Computed values

When O at the Σ3 (112)[1-10] symmetric tilt grain boundary (coherent twin) in bcc W (interstitially segregated, 8.13 solute atoms per square nanometre) is calculated with PBEsol + Landauer transport (remark: the same calculation in r2SCAN missed its lab check on pure metals' clean boundaries; may not be converged), the ΔRA relative to the clean boundary is 0.603 fΩ m², the specific resistance is 1.57 fΩ m², the electron reflection coefficient R (mean) is 59.0 % and the Landauer G/A is 0.3768 ×10¹⁵ S/m².

When Sc at the Σ17 (410) symmetric tilt grain boundary about [001] in fcc Cu (on Cu sites, solute coverage 3.79 atoms/nm²) is calculated with LAK + Landauer transport (remark: the same calculation in r2SCAN missed its lab check on pure metals' clean boundaries; may not be converged), the ΔRA relative to the clean boundary is 0.118 fΩ m², the specific resistance is 0.251 fΩ m², the electron reflection coefficient R (mean) is 22.1 % and the Landauer G/A is 0.8825 ×10¹⁵ S/m².

When interstitial O at the asymmetric 35.4° grain boundary (1 -4 1)/(-11 -4 5) (Σ27) in fcc Ir (site ranked 88 of 123 from the most stable by a learned potential, 1.06 solute atoms per nm²) is calculated with PBEsol + spin-orbit coupling + Landauer transport (remark: the same calculation in r2SCAN missed its lab check on pure metals' clean boundaries), the ΔRA relative to the clean boundary is 0.051 fΩ m², the specific resistance is 0.700 fΩ m², the mean reflection coefficient for electrons arriving from the (1 -4 1) grain is 57.6 %, the mean reflection coefficient for electrons arriving from the (-11 -4 5) grain is 57.3 % and the Landauer G/A is 0.8214 ×10¹⁵ S/m².

When Zn on the Al site at the Σ3 (111)[1-10] symmetric tilt grain boundary of CsCl-type RuAl (solute concentration per unit boundary area: 6.49 nm⁻²) is calculated with PBEsol + Landauer transport (remark: the same calculation in r2SCAN missed its lab check on pure metals' clean boundaries; may not be converged), the ΔRA relative to the clean boundary is -0.21 fΩ m², the specific resistance is 1.29 fΩ m², the electron reflection coefficient R (mean) is 64.2 % and the Landauer G/A is 0.4969 ×10¹⁵ S/m².

We ran LAK + Landauer transport on interstitial F at the Σ3 (111)[1-10] symmetric tilt grain boundary in CsCl-type NiAl (1.76 solute atoms per nm²) (remark: the same calculation in r2SCAN missed its lab check on pure metals' clean boundaries; may not be converged) and found that its ΔRA relative to the clean boundary is 0.394 fΩ m², its specific resistance is 1.11 fΩ m² and its Landauer G/A is 0.4900 ×10¹⁵ S/m².

We ran PBEsol + Landauer transport on nickel at the symmetric [-111] tilt boundary Σ7 (321) of bcc molybdenum (on Mo sites, solute coverage 1.08 atoms/nm²) (remark: the same calculation in r2SCAN missed its lab check on pure metals' clean boundaries; may not be converged) and found that its ΔRA relative to the clean boundary is 0.077 fΩ m², its specific resistance is 0.816 fΩ m², its electron reflection coefficient R (mean) is 50.1 % and its Landauer G/A is 0.6146 ×10¹⁵ S/m².

When H solute at the Al Σ5(310)[001] STGB (fcc) (interstitially segregated, 0.99 solute atoms per square nanometre) is calculated with LAK + Landauer transport (remark: the same calculation in r2SCAN missed its lab check on pure metals' clean boundaries; may not be converged), the ΔRA relative to the clean boundary is 0.009 fΩ m², the specific resistance is 0.359 fΩ m², the electron reflection coefficient R (mean) is 33.6 % and the Landauer G/A is 0.9352 ×10¹⁵ S/m².